Interstitial H in HfO2 in Pca21 (charge 0, spin 1/2, about C1 symmetry, nucleus: Hf with 7 O at 2.05 to 2.22 Å, 4.6 Å from the atom with the most spin) was studied in DD-PBE0 on HSE06 geometries (remark: hardly checked against measurements for such a metal; this charge is never the stable one; the electron may be partly the host's own; the orbital term is left out, and may be large; the isotropic part lacks core polarization), where its isotropic ¹⁷⁷Hf hyperfine coupling a equals 29.9 MHz and its axial ¹⁷⁷Hf hyperfine coupling b (A∥ = a + 2b) equals 1.00 MHz.
A N interstitial (N_i) in HfZrO4 (HZO) in #7 (polar orthorhombic phase, Hf and Zr in alternate (001) planes, charge -2, spin 1/2, about C1 symmetry, nucleus: Hf with 8 O at 2.06 to 2.34 Å, 4.07 Å from the atom with the most spin) was studied in PBEsol on HSE06 geometries (remark: this charge is never the stable one; the isotropic part lacks core polarization), where its isotropic ¹⁷⁷Hf hyperfine coupling a equals 32.5 MHz and its axial ¹⁷⁷Hf hyperfine coupling b (A∥ = a + 2b) equals 4.59 MHz.